Computed values

ωB97M-V//ωB97X-D3(BJ) run on gas-phase dissociative ionization e⁻ + Me2NNH2 → CH3NNH2 + CH3⁺ + 2 e⁻, parent molecule: 1,1-dimethylhydrazine finished: thermodynamic threshold (T = 0 K) = 12.42 eV
r²SCAN+rVV10 run on bare TiN(100), surface Ti atom (bonded to 5 N, and to O of the adsorbate; 0.3 Å above the adsorbate-free surface's top heavy atom; one of 3 alike) beside the adsorbed product of the step RuO4 → RuO3* + O*, coverage 0.86 per nm² (remark: may be in another magnetic state; the product may have lower forms) finished: length of the shortest titanium–nitrogen bond = 2.12 Å, maximum Ti–N bond length = 2.48 Å, surface–adsorbate Ti–O bond length = 1.77 Å
transition-state theory on r²SCAN+rVV10 run on model SiOCH: methylated a-SiO₂, 2.8 Si-CH₃ nm⁻², 1.4 OH nm⁻², WCl5 adsorbed, 1.45 nm² supercell, gas pressure 10 Pa (remark: not checked against measurements; one patch of a glass that a learned potential made; the slab may have a lower form) finished: common logarithm of the fraction of sites occupied by the intact molecule at equilibrium at 250 °C, disregarding reactions = -5.7
dielectric-dependent range-separated hybrid r²SCAN run on Pt_i (intralayer) in free-standing monolayer 2H-MoS₂ (remark: the same atoms are lower as another defect; such values missed their lab check) finished: ε(0/−) − E_v = 2.43 eV, E_c − ε(0/−) = 0.32 eV, vacuum-referenced (0/-1) charge transition level = -4.23 eV
B2GP-PLYP-D3(BJ)//ωB97X-D3(BJ) run on dissociation of an isolated SiHFClBr molecule into SiHFCl and Br⁻ upon capture of a free electron (remark: not checked against measurements) finished: thermodynamic threshold (T = 0 K) = 0.81 eV
rev-vdW-DF2 run on CoSi2 [Fm-3m], (100) surface, outer planes as cut: Si2/Co/Si2/Co at depths of 0.0/1.3/2.7/4.0 Å (remark: not checked against measurements) finished: specific surface energy (at mid-range chemical potentials) = 1.99 J/m2, specific surface energy (Si-poor limit) = 2.08 J/m2, specific surface energy (Si-rich limit) = 1.89 J/m2
r²SCAN+rVV10 run on perovskite SrTiO3 with 7 Sn for Ti in 8 formula units, one quasi-random cell, stress-free, space group P-1 (remark: not checked against measurements) finished: ⟨Sr–X⟩ bond length = 2.689 Å, shortest bond distance involving strontium = 2.495 Å, effective coordination number (ECN) of strontium = 8.8, maximum displacement of strontium atoms from their ideal sites = 0.16 Å, ⟨Sn–X⟩ bond length = 2.052 Å, shortest bond distance involving tin = 2.039 Å
r²SCAN+rVV10 run on bare Mo(110) surface, reaction MoO2(acac)2 → MoO(acac)2* + O* (MoO2(acac)2 = bis(acetylacetonato)dioxomolybdenum) at a full inhibitor layer of butanethiol (bound by BuSH → C4H9S* + ½ H2; 5.9 per nm²), less one molecule per cell,, 1.54 nm² surface unit cell (remark: not checked against measurements; the inhibitors move aside, over an unknown barrier; the top may be a constrained point on the way into the layer) finished: apparent barrier (transition state vs. separated reactants) = 1.55 eV, transition-state energy difference between the inhibited and uninhibited surfaces (inhibited − uninhibited, each at its best site) = 7.90 eV
r²SCAN with HSE06 band edges + a hydrogenic model with r²SCAN's band mass run on Si (silicon), interstitial K atom (Kᵢ), at the chemical-potential limit giving the lowest formation energy, Δμ(K) = -0.28 eV (elemental reference) (remark: a lower state may be missing; not checked against measurements) finished: formation energy at the VBM for charge state 0 = 5.17 eV
DFT (r2SCAN) run on NbN (niobium mononitride) [P6̄m2, No. 187], vacancy-mediated migration of Cu, N-site substitutional–vacancy pair, vacancy also on the N site (remark: not checked against measurements) finished: E_b(solute–vacancy), with E_b > 0 for attraction = 0.64 eV
ωB97X-D3(BJ) run on gas-phase formation of AlH(NH₂NH)(CH₃) and CH₄ from AlH(CH₃)₂ and N₂H₄ by protonolysis finished: r(Al–N) for the bond formed in the first product = 1.84 Å, Al–N Mayer bond order in the first product (new bond) = 1.38, Hirshfeld charge of Al in the first product = 0.47 e, d(H–C) of the new bond in the second product = 1.10 Å, MBO of the newly formed H–C bond in product 2 = 1.00
RPBE//r²SCAN+rVV10 run on clean α-Al₂O₃(0001), reaction Al* + 3 HCl(g) + pyridine(g) → Al vacancy holding 3 H + AlCl3(py)(g) (py = pyridine) at a top Al atom (originally bonded to 3 O), surface unit cell of 1.37 nm² (remark: not checked against measurements) finished: overall reaction energy per atom removed = -2.59 eV
r²SCAN + T-matrix and Boltzmann transport run on 3C-silicon carbide [F4̄3m, No. 216], interstitial Ni atom (Niᵢ), zero net charge (remark: this method missed its lab check; may not be converged in the phonon mesh) finished: lattice thermal conductivity κ_L (300 K, 1e17 defects/cm³) = 502 W/mK, lattice thermal conductivity at 300 K for a defect concentration of 1 × 10¹⁸ cm⁻³ = 482 W/mK, phonon thermal conductivity at 300 K and a defect density of 1 × 10¹⁹ cm⁻³ = 401 W/mK, lattice thermal conductivity (LTC) with 1 × 10^20 defects/cm^3 at T = 300 K = 238 W/mK, κ_ph (T = 300 K, n_def = 1 × 10²¹ cm⁻³) = 91.8 W/mK
DFT-PBEsol run on rutile SnO2 [P42/mnm], N on O's site, neutral, 1 unpaired electron finished: on-site force constant of N along the softest direction = 4.6 eV/Å², on-site force constant of N along the intermediate principal axis = 15.3 eV/Å², largest eigenvalue of the on-site force-constant matrix of N = 24.4 eV/Å²
r²SCAN ΔSCF on HSE06 geometries run on SiO₂/Si(111) stack, O atom (bonded to 2 Si at 1.60 to 1.72 Å with an angle of 129°; 2.3 Å from the defect's centre; 1.0 Å into the amorphous SiO2 from the interface) at interstitial H (charge -1; 0.5 Å into the amorphous SiO2 from the interface) in a stack (remark: atoms' shifts narrowly missed their lab check; one small model of the interface) finished: XPS binding-energy shift of O 1s from the same atom's defect-free value = -1.19 eV
BEEF-vdW on rev-vdW-DF2 geometries run on pristine Ru(0001), ordered monolayer of the alkyne C6H10 (R-C≡CH → RCC* + ½ H2, R = butyl), surface density 4.54 molecules per nm², 2 in each cell (remark: this kind of calculation missed its lab check; such changes were mostly too negative) finished: work function difference (coated minus uncoated) = -1.23 eV
DFT (r2SCAN) run on amorphous oxide of Ga and Zn in the atomic ratio 2:1, Zn atom (bonded to 4 O; 3.11 Å from the defect) at an O vacancy holding two H (charge 0; as two H on metals; the missing O was bonded to 3 Ga; nearest metals Ga at 1.9 Å, Ga at 2.0 Å, Ga at 2.4 Å, Ga at 3.3 Å and Ga at 3.4 Å) (remark: not checked against measurements; a learned potential made the glass; with the core hole its sign may differ) finished: Zn 1s BE shift (initial state only) vs. mean Zn BE of the defect-free film = 0.36 eV, ΔE_B(Zn 1s, initial state) with respect to the same site in the defect-free cell = -0.05 eV
r²SCAN-D4//ωB97X-D3(BJ) run on gas-phase dissociative ionization e⁻ + Rh(C5Me5)(C2H4) → Rh(C5Me5) + C2H4⁺ + 2 e⁻ (remark: not checked against measurements) finished: thermodynamic threshold (T = 0 K) = 12.45 eV
ωB97M-V/C-PCM//B3LYP-D4 run on Si–Si hydrolysis of SiH(SiH₃)₂-SiH₃ (silicon cluster model, aqueous, NH₃-assisted), 3 additional explicit water molecules, 1 M etchant, associative mechanism (remark: this method missed its lab check) finished: G(product complex) − G(separated reactants) at 25 °C = -22.6 kJ/mol
r²SCAN+rVV10 run on bare Pt(111) surface, full inhibitor layer of butanethiol (bound by BuSH → C4H9S* + ½ H2), 1.67 nm² periodic slab, molecular surface concentration 5.4 nm⁻² (remark: this method missed its lab check on layers' densities and losses) finished: average reaction energy per molecule = -1.69 eV, adsorption reaction energy of the weakest-bound molecule in the layer (negative = exothermic) = -1.17 eV
LAK with a full core hole on r²SCAN geometries run on amorphous InGaZnO4 of low density (5.24 g/cm³), O atom (neighbours Ga at 1.83 Å (which has 4 O), Zn at 2.03 Å (4 O), In at 2.10 Å (5 O)), defect-free, quenched sample 1, 1 eV broadening, energy scale calibrated to ZnO's measured peak (remark: such values missed their lab check; a learned potential made the glass) finished: oxygen K-edge XAS onset (0.25 Mb cross-section threshold) = 531.63 eV, absorption-weighted mean photon energy ⟨E⟩ at the O K edge from 528 to 548 eV = 538.35 eV, O K-edge XANES peak energy (peak 1 of 4) = 533.5 eV, O K-edge absorption peak energy (2nd of 4 peaks) = 536.4 eV, hν at O K-edge XAS peak 3 of 4 = 539.8 eV, position of the 4th of 4 absorption peaks at the O K edge = 543.2 eV
RPBE//rev-vdW-DF2 run on C₂H₅(ads) on Rh(111) (remark: the same calculation in rev-vdW-DF2 missed its lab check) finished: reaction energy of formation from gaseous CH₄ and gaseous H₂ = 1.75 eV
r²SCAN on r²SCAN+rVV10 geometries run on a-HfO₂ (6.7 OH/nm²), surface O atom (bonded to Hf, and to C of the adsorbate; accepting an H bond from O; 1.7 Å below the adsorbate-free surface's top heavy atom) beside intact adsorbed CF3COOH, adsorption density 0.84 nm⁻² (remark: one small patch, and a learned potential made the glass; at best metastable, as a reacted form is lower; a bond of the surface opens) finished: Bader atomic charge q(O) in the electronic ground state = -1.25 e, Bader charge on core-ionised O, counting the hole's positive charge = -0.73 e
RPBE-D3//r²SCAN+rVV10 run on W(NtBu)2(NMe2)2 adsorbed on hydroxylated anatase TiO2(001), with 4.7 terminal OH per nm², molecular adsorption, coverage 0.39 nm⁻² (remark: not checked against measurements; the real surface's reconstruction is left out) finished: E_ad (negative values indicate attraction to the surface) = -1.32 eV